DFT results

Formula; Space group; System; Functional; Remark; Substitution energy E_sub [eV]
rhombohedral lanthanum titanium oxide La₄Ti₃O₁₂; R-3, rhombohedral; barium at the lanthanum position (6-fold site), 1 in 12; r2SCAN-L; doubtful: it includes the strain energy of another functional's geometry; 3.98
triclinic Au₃Ag₇ intermetallic; P-1, triclinic; indium at the gold position (next to 10 Ag and 2 Au), 1 in 9; DFT-HSE06; doubtful; -0.14
triclinic Nb₄Pt₅Sn₅ intermetallic; P1, triclinic; zinc at the platinum position (7-fold site), 1 in 10; DFT-r2SCAN; -; 3.33
hexagonal yttrium silicide Y₅Si₃; P6₃/mcm, hexagonal; hafnium at the yttrium position (8-fold site), 1 in 20; DFT-r2SCAN; -; 0.59
trigonal CIn₂NV₄; P-3m1, trigonal; silicon at the carbon position, 1 in 4; SOGGA; doubtful: it includes the strain energy of another functional's geometry; 3.25
hexagonal N₂PSbTi₄; P-6m2, hexagonal; oxygen at the phosphorus position, 1 in 4; SevenNet-l3i5 (machine-learned potential); doubtful: it relaxed to a cell whose proportions differ from the given one's by over 8%; -2.13
AlB2-type B₂Ti; P6/mmm, hexagonal; bismuth at the titanium position, 1 in 8; MACE-MPA-0 (machine-learned potential); -; 8.53
cubic CoPt₃ intermetallic; Pm-3m, cubic; sodium at the platinum position, 1 in 24; DFT-PBEsol; -; 1.14